First-principles data

PdFe2CoNi [P4mm] was studied in PET-OMat-S (machine-learned potential), where its C44 equals 101.9 GPa, its polycrystalline Poisson's ratio ν (Hill average) equals 0.353, its polycrystalline P-wave velocity equals 5.079 km/s, its aggregate shear-wave velocity VS equals 2.418 km/s and its elastic Debye temperature θD equals 351.2 K.
Ag6AsPTe8 [Pm] was studied in PET-OMAD-S (machine-learned potential), where its incompressibility equals 41 GPa.